{"compound": "monoclinic Mn2FeS4", "space_group": "Cm", "system": "Ge_Mn defect (6-fold site), 1 in 8", "method": "PBEsol", "lattice parameter along the a axis [Å]": 11.84, "cell parameter along the b axis [Å]": 6.791, "cell parameter along the c axis [Å]": 6.828, "average nearest-neighbor distance at the 6-coordinate dopant site [Å]": 2.427, "volume change per atom [%]": 1.419}